Compound  Symmetry  System  Method  Remark  Surface energy γ [J/m²]
(100) MnPdP surface  P4/nmm, no. 129  3.6-Å-thick slab  DFT-r2SCAN  -  1.1
(10-10) Au5Ag surface  P-62m, no. 189  8.6-Å-thick slab  EAM (force field)  -  1.2
(11-20) Sc2AsS surface  R-3m, no. 166  9.3-Å-thick slab  DFT-r2SCAN  -  1.3
(110) indium niobate surface  C2/m, no. 12  11.1-Å-thick slab  MACE-MPA-0 (machine-learned potential)  -  0.6
(100) LaAu2Zn2 surface  I4/mmm, no. 139  4.1-Å-thick slab  DFT-PBEsol  -  1.2
LiAuS2  C2/m  (100) surface, 13.4 Å film  BLYP  doubtful: it includes the strain energy of another functional's geometry  0.0
(11-20) AuCu2Sn3 surface  R-3, no. 148  10.9-Å-thick slab  PET-OMat-S (machine-learned potential)  -  0.6
(100) Ba6Au2Al surface  Fmmm, no. 69  8.5-Å-thick slab  DFT-HSE06  doubtful: it includes the strain energy of another functional's geometry  0.4
Pd2AsTe  P21/c  (010) surface, 12.9 Å film  DFT-PBEsol  -  0.8
(001) ZrRuIn surface  Cmcm, no. 63  11.0-Å-thick slab  WC  doubtful: it includes the strain energy of another functional's geometry  1.8
MgLa3Pt2AuIn2  Amm2  (010) surface, 13.2 Å film  DFT-r2SCAN  -  1.0
(110) TaPd surface  P4/nmm, no. 129  9.3-Å-thick slab  DFT-HSE06  doubtful: it includes the strain energy of another functional's geometry  2.4